Calculated properties

Task: estimate the r²SCAN result for Ni3Hg2S2 (R-3m, #166).
Answer: bulk modulus B 77 GPa